| compound | symmetry | system | functional | remark | result |
|---|---|---|---|---|---|
| Ba2Ga3Sn5 | P-4m2 | neutral vacant Ba site, supercell of 30 atoms | r2SCAN+SOC | - | electronic density of states near the Fermi level (within about 0.4 eV) 0.385 states/eV per atom |
| Cr2Pd9Sb | P4/mmm | neutral vacant Cr site, supercell of 24 atoms | r2SCAN | - | electronic density of states near the Fermi level (within about 0.4 eV) 0.953 states/eV per atom; spin polarization near the Fermi level 35.18 %; total spin magnetic moment of the cell 8.606 μ_B; maximum spin magnetic moment on a single atom 3.462 μ_B |
| Mo2SSe2Te | - | Br substituting for S in a sheet, 25% Br | HSE06 | - | calculated largest gap near EF 0.809 eV; calculated gap between the highest occupied and lowest unoccupied levels 0.594 eV; total spin magnetic moment of the cell 1 μ_B; maximum spin magnetic moment on a single atom 0.697 μ_B |
| V4GaGeC2 | P-6m2 | (11-20) surface, 5.9 Å film | HSE06 | - | workfunction 4.02 eV |
| V2Pd3 | I4/mmm | - | AM05 | - | electronic density of states near the Fermi level (within about 0.4 eV) 1.005 states/eV per atom |
| InGa4Sb5 | Imm2 | (100) surface plane, film 8.8 angstroms in thickness | r2SCAN | - | VBM depth below vacuum 4.75 eV |
| Hf2TaNi | P4/mmm | (110) surface plane, film 6.6 angstroms in thickness | LDA | doubtful: it includes the strain energy of another functional's geometry | surface energy γ 2.38 J/m² |
| Rh2CuSi | P4/mmm | In replacing Si, on 1 of 8 sublattice sites | PBEsol | - | electronic density of states near the Fermi level (within about 0.4 eV) 0.567 states/eV per atom |
| Zr2CrZn | P4/mmm | Ni replacing Cr, on 1 of 8 sublattice sites | HSE06 | doubtful | substitutional energy -8.19 eV |
| La2PdCu | Amm2 | (010) surface plane, film 7.9 angstroms in thickness | PBEsol | - | electronic density of states near the Fermi level (within about 0.2 eV) 0.928 states/eV per atom |
| HfTiS2Se2 | P3m1 | Te replacing S (site 2 of 4), on 1 of 12 sublattice sites | r2SCAN+D3(BJ) | - | substitutional energy 1.62 eV |
| ZrMo3S5Te3 | P3m1 | Se replacing S (site 4 of 5), on 1 of 20 sublattice sites | r2SCAN+D3(BJ) | - | electronic density of states near the Fermi level (within about 0.4 eV) 0.204 states/eV per atom; spin polarization near the Fermi level 24.15 %; total spin magnetic moment of the cell 3.256 μ_B; maximum spin magnetic moment on a single atom 0.347 μ_B |